Simulation summary

Compound, Space group, Case, Method, Remark, Result
rhombohedral Sb, R-3m, +2% biaxial strain in the (0001) plane, DFT-PBE, doubtful, density of electronic states g(E) within roughly 0.2 eV on either side of the Fermi level 0.058 states/eV per atom
In2AgRbBr8, "P-1, No. 2", under an applied pressure of 1 GPa, DFT (r2SCAN), -, me* 0.40 m0
Sn3Cd3SSe5, "P3m1, No. 156", -, DFT-PBE, -, me* 0.74 m0
Sn3S4Se2, -, nanosheet, hybrid DFT (HSE06), -, IP 6.7 eV